| compound | space group | system | method | remark | result |
|---|---|---|---|---|---|
| gaseous ZnHPh⁻ | - | doublet, anion of: hydrido(phenyl)zinc | ωB97X-D3(BJ) | the ion is at best metastable | centre-to-ligand Zn–H distance 1.630 Å; centre-to-ligand Zn–C distance 2.041 Å; θ_C-Zn-H 125 degrees |
| reaction Rh(acac)* + O* → Rh(CH3C(O)CHC(CH2)O)* + OH* on Rh(211) | - | acac: acetylacetonate | r2SCAN+rVV10//rev-vdW-DF2 | this method puts whole depositions too far uphill; the slab's lower magnetic state isn't used | reaction energy E$_{rxn}$, non-interacting separate adsorbates -0.80 eV |
| Si | Fd$\bar{3}$m, no. 227 | Si primary knock-on atom (PKA), primary knock-on atom with 4 bonds to silicon, 0 K simulation cell of 144 atoms, launched roughly 3° off [211] and 22° from head-on toward a bonded neighbor, launch line passing 0.9 Å from the silicon atom 2.2 Å ahead | r2SCAN molecular dynamics | - | highest kinetic energy reached by any atom except the primary knock-on atom after a recoil of 6.91 eV 3.4 eV; highest kinetic energy reached by any atom except the primary knock-on atom after a recoil of 8.29 eV 3.8 eV; highest kinetic energy reached by any atom except the primary knock-on atom after a recoil of 9.95 eV 4.5 eV; highest kinetic energy reached by any atom except the primary knock-on atom after a recoil of 11.9 eV 5.5 eV; highest kinetic energy reached by any atom except the primary knock-on atom after a recoil of 14.3 eV 6.6 eV; highest kinetic energy reached by any atom except the primary knock-on atom after a recoil of 15.7 eV 7.2 eV |
| clean wurtzite ZnO(10$\bar{1}$0) surface | - | reaction WF6 → WF5* + F* (dissociative adsorption), lateral cell area of 1.34 nm² | rev-vdW-DF2//r2SCAN+rVV10 | r2SCAN+rVV10 missed its lab check on barriers | E$_{a}$ from the adsorbed state 0.24 eV; apparent activation energy (TS relative to the separated reactants) -1.31 eV; reverse barrier 0.20 eV |